Calculated properties

## Cr3Si-type triniobium aluminide
rSCAN results
DOS within ~0.4 eV of EF: 1.223 states/eV per atom

## rhombohedral La2Pd6Al [R-3m], (0001)-oriented surface, thickness t = 17.4 Å
PBEsol results
DOS within ~0.2 eV of EF: 0.310 states/eV per atom

## tetragonal GaAl5As6 [P-4m2], neutral Ga antisite on the Al site (site 2 of 3), 48-atom simulation cell
PBEsol results
strong-absorption edge at α = 10 × 10⁴ cm⁻¹: 2.458 eV
R(589 nm): 35.36 %
real refractive index (589 nm): 3.924
k at 589 nm: 0.187
real refractive index (193 nm): 1.127
k at 193 nm: 2.421

## tetragonal Ta3W2Ru [P4/mmm]
r2SCAN results
DOS within ~0.2 eV of EF: 0.485 states/eV per atom

## YScCu2O4 [P-3m1], (11-20) surface, 6.7 Å film
HSE06 results
electron affinity (EA): 1.5 eV

## cubic AuCuSi [F-43m], (110)-oriented surface, thickness t = 8.1 Å
vdW-DF3-opt1 results
remark: doubtful
work function φ: 4.8 eV

## Ga6P2AsSb3 [P1], neutral Ga vacancy (site 6 of 6), 24-atom cell, from the pure elements
LDA results
remark: doubtful: it includes the strain energy of another functional's geometry
ΔEf: 2.3 eV

## trigonal CaFeTeO6 [P312], neutral Ca interstitial, 27-atom simulation cell, with respect to the elemental phases
LDA results
remark: doubtful: it includes the strain energy of another functional's geometry
ΔEf: -3.1 eV